DFT results

According to PET-OMat-S (machine-learned potential), MnPdNi2 (P4/mmm) has a shear modulus (Hill average) of 79.06 GPa, a Young's modulus (Hill average) of 203.3 GPa, an elastic constant C11 of 224.9 GPa, an elastic constant C12 of 124.6 GPa, an elastic constant C13 of 128.2 GPa and an elastic constant C33 of 210.8 GPa. At the GGA-PBEsol level, RbFeO6Cl (P312) shows a shear modulus (Hill average) of 32.83 GPa, a Young's modulus (Hill average) of 84.80 GPa, an elastic constant C11 of 198.6 GPa, an elastic constant C12 of 81.51 GPa, an elastic constant C13 of 18.75 GPa and an elastic constant C33 of 74.19 GPa. According to MACE-MPA-0 (machine-learned potential), CoRhIn2O8 (P-1) has a shear modulus (Hill average) of 54.05 GPa, a Young's modulus (Hill average) of 140.5 GPa, a highest zone-centre vibration of the computed cell of 591.0 cm⁻¹, an energy of mixing from RhInO4 and CoInO4 in the P21/c structure of 0.227 meV/atom, a Poisson's ratio (Hill average) of 0.300 and a longitudinal speed of sound in a polycrystal of 5.538 km/s. According to Stillinger-Weber (force field), Hg4CdSeTe4 (R3m) has a shear modulus (Hill average) of 16.14 GPa, a Young's modulus (Hill average) of 43.14 GPa, an elastic constant C11 of 67.89 GPa, an elastic constant C12 of 33.54 GPa, an elastic constant C13 of 30.84 GPa and an elastic constant C33 of 69.66 GPa.